Calculated properties

At the GGA-PBE level, ThUOs2 [No. 166] shows an enthalpy of formation of -0.19 eV per atom. At the GGA-PBE level, MgZrAu2Sn2 [I-42d] shows an enthalpy of formation of -0.49 eV per atom. According to r²SCAN, Pd2AgCd3 [No. 123] has an enthalpy of formation of -0.33 eV per atom. At the r²SCAN level, K2IrClF5 [No. 63] shows an enthalpy of formation of -2.24 eV per atom. At the r²SCAN level, Cu4B4S7 [C2] shows an enthalpy of formation of -0.24 eV per atom. At the r²SCAN level, KPd2P2 [No. 139] (without spin polarization) shows an enthalpy of formation of -0.50 eV per atom. According to r²SCAN, EuBe(BF4)F3 [R3m] has an enthalpy of formation of -3.45 eV per atom. At the r²SCAN+U level, Sr2InMoO6 [No. 14] shows an enthalpy of formation of -2.58 eV per atom. According to r²SCAN, TmHf4Ni5 [No. 38] has an enthalpy of formation of -0.48 eV per atom. According to r²SCAN, ZnBeSe2 [P63mc] has an enthalpy of formation of -0.85 eV per atom. At the r²SCAN+U+rVV10 level, Rb2LiWCl6 [No. 123] shows an enthalpy of formation of -1.69 eV per atom. According to GGA-PBE, Eu2CoGa6 [No. 225] has an enthalpy of formation of -0.47 eV per atom. According to r²SCAN+rVV10, BaHfBr6 [No. 2] has an enthalpy of formation of -1.92 eV per atom. At the r²SCAN+U level, Na4Li6Cr5F24 [P-4] shows an enthalpy of formation of -3.08 eV per atom. At the GGA-PBE level, TiNbC2 [No. 166] shows an enthalpy of formation of -0.72 eV per atom. According to r²SCAN, Ca2BN2Cl [No. 62] has an enthalpy of formation of -1.76 eV per atom.